- hydrogen interstitial (H_i) in low-density amorphous InGaZnO4, density 4.75 g/cc, E_F − E_CBM = 0, Δμ = 0 with respect to ½H2: r²SCAN (remark: a learned potential made the glass; the activation energy is too high, to judge by measurements) sample-to-sample standard deviation of the sum of the lowest formation energy and the long-range migration barrier, charge state +1 0.16 eV